the aqueous cleavage of the Si-Si bond of SiH(GeH3)(SiH3)-SiH3 (a cluster model of SiGe) by water, 3 further explicit waters, in pure water, direct path with no adduct by r2SCAN-D4/SMD//B3LYP-D4 (remark: this method missed its lab check) -> Gibbs energy of the reactant complex relative to the separated reactants (25 °C) 22.2 kJ/mol, Gibbs energy of the transition state relative to the separated reactants (Si-O forms, Si-Si breaks and 4 H transfers, 25 °C) 137.8 kJ/mol, Gibbs energy of the product complex relative to the separated reactants (25 °C) -26.4 kJ/mol
Ge–Si oxidation reaction between HO₂⁻ and the GeH₂(SiH₃)–SiH₃ molecular cluster model of SiGe in aqueous solution, 3 further explicit waters, etchant at 1 mol/L, multistep oxidation by ωB97M-V/C-PCM//B3LYP-D4 (remark: this method missed its lab check) -> Gibbs energy of the reactant complex relative to the separated reactants (25 °C) 25.0 kJ/mol, Gibbs energy of the first transition state relative to the separated reactants (Si-O forms, 25 °C) 31.7 kJ/mol, Gibbs energy of the intermediate relative to the separated reactants (with the bond whole, 25 °C) 1.2 kJ/mol, Gibbs energy of the second transition state relative to the separated reactants (Ge-O forms, Ge-Si breaks and O-O breaks, 25 °C) 37.3 kJ/mol, Gibbs energy of the product complex relative to the separated reactants (25 °C) -419.2 kJ/mol